First-principles data

PBEsol predicts that antimony at the aluminum position (site 1 of 3) in hexagonal WAl5 (P6322, #182) (1 out of 30) has a density of states within about 0.4 eV of the Fermi energy of 0.244 states/eV per atom.

r²SCAN gives a neutral chromium vacancy (site 1 of 2) in tetragonal SrYCr2O8 (I-4m2, #119) (periodic cell with 36 atoms) a density of states within about 0.4 eV of the Fermi energy of 0.112 states/eV per atom, a spin polarization near EF of -34.53 %, a total spin moment ms of the cell of 1 μB and a maximum local spin moment of 0.662 μB.

r²SCAN predicts that silver at the palladium position in tetragonal Be12Pd (I4/mmm, #139) (1 out of 4) has a density of states within about 0.4 eV of the Fermi energy of 0.173 states/eV per atom.

r2SCAN+D3(BJ) predicts that sulfur at the nitrogen position in rhombohedral Nb5C4N (R-3m, #166) (1 out of 4) has a density of states within about 0.4 eV of the Fermi energy of 0.357 states/eV per atom.

LDA gives gallium at the indium position in Ti2InN MAX phase (1 out of 8) a density of states within about 0.4 eV of the Fermi energy of 0.515 states/eV per atom.

PBEsol gives nickel at the tungsten position in orthorhombic HfWSi (Pnma, #62) (1 out of 8) a density of states within about 0.4 eV of the Fermi energy of 0.431 states/eV per atom.

MS-PBEl predicts that cubic Ag7Sn (Fm-3m, #225) (remark: doubtful) has a density of states within about 0.4 eV of the Fermi energy of 0.289 states/eV per atom.

HSE06 predicts that aluminum at the tin position in cubic Ti2NbSn (Fm-3m, #225) (1 out of 8) has a density of states within about 0.4 eV of the Fermi energy of 0.608 states/eV per atom.

PBEsol predicts that orthorhombic Cr3GeC (Cmcm, #63) has a density of states within about 0.4 eV of the Fermi energy of 1.017 states/eV per atom, a spin polarization near EF of 4.28 % and a maximum local spin moment of 0.598 μB.

vdW-DF gives phosphorus at the nitrogen position (site 1 of 6) in rhombohedral Al3B4N6As (R3m, #160) (x_P = 4.17%) a density of states within about 0.4 eV of the Fermi energy of 0.045 states/eV per atom.

HISS predicts that cubic V6PtAl (Pm-3, #200) has a density of states within about 0.4 eV of the Fermi energy of 0.634 states/eV per atom.

HSE06 predicts that Cd substituting for Mg (next to 2 Bi and 10 Mg) in Mg14MnBi (P-6m2) (1 in 42) has a density of states within about 0.4 eV of the Fermi energy of 0.378 states/eV per atom, a spin polarization near EF of -13.96 %, a total spin moment ms of the cell of 13.37 μB and a maximum local spin moment of 4.643 μB.

r2SCAN+D3(BJ) gives tetragonal Sc7BiO4S8 (I4mm, #107) a density of states within about 0.4 eV of the Fermi energy of 0.101 states/eV per atom and a mixing enthalpy with respect to P4/nmm Bi2OS2 and P4/nmm Sc2OS2 of 40.78 meV per atom.

PBEsol predicts that orthorhombic Ti2Cr2GaS8 (Imm2, #44) has a density of states within about 0.4 eV of the Fermi energy of 0.345 states/eV per atom, a spin polarization near EF of -43.53 % and a maximum local spin moment of 2.389 μB.

M11-L predicts that ScIrRuAs2 (F222) has a density of states within about 0.4 eV of the Fermi energy of 0.494 states/eV per atom.

PBEsol gives monoclinic TaTi7Ru6Cu2 (Cm, #8) (near configuration) a density of states within about 0.4 eV of the Fermi energy of 0.561 states/eV per atom and a binding energy Eb of the defect pair (negative for attraction) of 0.050 eV.